r2SCAN run on Zr15Ni16Sn14Sb2 (I-42m, tetragonal) finished: crystal density = 7.68 g/cc, formation energy with respect to competing phases = 49 meV/atom, cohesive energy per atom = 5.17 eV per atom, DOS at E_F = 0.41 per eV per atom
r2SCAN run on 3R-BN, interstitial hydrogen (H_i) finished: E_b of one added H atom = -2.47 eV, volume occupied by a single inserted H atom = 13.6 Å³, difference in total cell magnetic moment (with minus without one interstitial H atom) = 1 μB
r2SCAN+rVV10 run on Sc2TeO6 (P321, trigonal) finished: CBM effective mass = 0.96 m0
r2SCAN run on Ba(N3)2 (Fddd, orthorhombic), (110) surface plane finished: ionisation energy I at the semilocal level = 6.44 eV, semilocal EA = 2.30 eV
r2SCAN run on Ca5LaCoGe5 (P2_1/m, monoclinic) finished: cell volume per atom = 25.3 Å³ per atom
r2SCAN run on TlCa3InTe4 (P-3m1) finished: crystal density = 5.25 g/cc, formation energy with respect to competing phases = 24 meV/atom, cohesive energy per atom = 3.58 eV per atom
r2SCAN run on Mn2Co2PtSb2 (P-4m2, tetragonal) finished: crystal density = 9.68 g/cc, cohesive energy per atom = 4.07 eV per atom, DOS at E_F = 0.36 per eV per atom
r2SCAN run on AcSn3 (P63/mmc) finished: formation enthalpy = -0.48 eV per atom
DD-r2SCANH with spin-orbit coupling run on TlCuMgCdS4 (I-4, tetragonal) finished: DD-r²SCANH direct–fundamental gap difference E_g,dir − E_g = 0.00 eV
HSE06+D3 run on Cd3Zn(SH)SeS2Cl (P2_1/m, monoclinic) finished: formation enthalpy = -0.74 eV per atom
PBEsol run on IrTa3W2CN3 (Pmm2, orthorhombic), rich: C finished: surface energy of the most stable facet and termination in the C-rich limit = 2.72 J/m2, work function of the most stable termination of the lowest-energy surface in the C-rich limit = 4.79 eV
r2SCAN+rVV10 run on Y5GaTe4 (P-1, triclinic) finished: modulus of rigidity = 37 GPa, Young's modulus = 94 GPa